crystal; system; method; remark; result
CuAu-type In0.5Ga0.5As; complex formed by sulfur at the arsenic position and a gallium vacancy, an ordered alloy, in its lowest form at each charge; HSE; not checked against measurements; "relaxation volume (charge state -2, electron reservoir at the VBM) -15.5 Å3; V_rel (q = -2, EF = CBM) -48.8 Å3; biaxial strain coefficient of the formation energy ((001) plane, tensile strain positive) in charge state -2, Fermi energy at the valence-band maximum 96 meV/%; minimum strain derivative of the defect formation energy over orientations, uniaxial tension along [100] of the tetragonal cell, charge state -2, Fermi level at the VBM 33 meV/%; maximum strain derivative of the defect formation energy over orientations, uniaxial tension along [100] of the tetragonal cell, charge state -2, Fermi level at the VBM 61 meV/%"
hydroxylated α-Al2O3(0001) termination with 15.3 μ-OH/nm²; adsorbed product of the step O-H* + (O)2TiCl2* → (O)3TiCl* + HCl (earlier: TiCl4 binds at O-H and loses Cl as HCl, then the grafted group loses Cl as HCl to another O-H), coverage 0.73 per nm²; r2SCAN on r2SCAN+rVV10 geometries; the product may have lower forms; vacuum level (VL) shift due to the adsorbate, referenced to the adsorbate-free surface 0.86 eV